Simulation summary

A neutral Sc-on-Co antisite defect in Sc2CoSnO6 in R3, No. 146 (40-atom cell, from the pure elements) was studied in DFT (PBEsol), where its defect formation enthalpy ΔHf equals -6.55 eV.
A neutral Ti-on-Na antisite defect in Na2TiF6 in P-31m, No. 162 (27-atom cell) was studied in r2SCAN meta-GGA (remark: doubtful), where its average outward relaxation of the first-neighbor shell around the defect equals -0.275 Å.
Within PET-OMAD-S (machine-learned potential), a neutral Ga vacancy defect (site 1 of 6) in InGa6P2As5 in Cm, No. 8 (28-atom cell, from the pure elements) is found to have a defect formation enthalpy ΔHf of 3.32 eV.
Within DFT (PBEsol), the (10-10) surface of Ti3IrCo2 in P-3m1, No. 164 (11.0 Å film) is found to have a γ_surf of 2.34 J/m².
In5Ga3Te2Se6 in Cm, No. 8 was studied in PET-OMAD-S+D3(BJ) (machine-learned potential), where its lowest optical phonon frequency at Γ (imaginary shown as negative) equals 32.18 cm^-1.
Within r2SCAN meta-GGA, a (100)-oriented slab of Ni2AuGa (about 9 Å thick (on the ordered crystal's own axes), with Pd for the outermost Ni) is found to have a DOS within ~0.2 eV of EF of 0.465 states/eV per atom.
Within r2SCAN meta-GGA, As incorporated on the Sb sublattice in Au3Sb2 in R-3m, No. 166 (1 in 14) is found to have a ΔE_sub of 0.40 eV.
Ir2RhCo3 in P3m1, No. 156 was studied in r2SCAN meta-GGA, where its cell volume per atom equals 12.8 Å^3/atom.
Within vdW-DF2, a neutral N-on-P antisite defect (site 2 of 3) in In6NP3As2 in Cm, No. 8 (36-atom cell) is found to have a calculated highest occupied to lowest unoccupied eigenvalue gap of 0.000 eV.
Within HISS, Cd2HgTe3 in Pmn2_1, No. 31 is found to have a calculated min. direct gap of 1.157 eV.
Within MACE-MPA-0 (machine-learned potential), Ag2CuIn4 in C2/m (remark: without LO-TO splitting) is found to have a highest optical phonon frequency at Γ of 163 cm^-1.
Within r2SCAN meta-GGA, Ge substituting for P (site 3 of 4) in In4Al3P4As3 in Cm (1 in 12) (remark: doubtful) is found to have a net μ_spin per cell of 0.171 Bohr magnetons and a largest single-site spin moment (m_max) of 0.018 Bohr magnetons.
A neutral Si vacancy in Mn3Si in Fm-3m (32-atom cell) was studied in r2SCAN meta-GGA, where its spin polarisation of the electronic states near the Fermi level equals 25.02 %, its net μ_spin per cell equals 50.79 Bohr magnetons and its largest single-site spin moment (m_max) equals 2.915 Bohr magnetons.
Ru2CoAl3 in P4/nmm, No. 129 was studied in HSE06 hybrid DFT, where its DOS within ~0.4 eV of EF equals 0.359 states/eV per atom.
Within vdW-DF-cx, the (11-20) surface of CsSnSbBr6 in P312, No. 149 (7.4 Å film) is found to have an electron affinity χ of 3.60 eV.
Within LDA (VWN), Li2BaP2 in Fmmm, No. 69 (remark: doubtful: the gap is so narrow that the bands may be crossed or inverted) is found to have a calculated E_gap of 0.06 eV.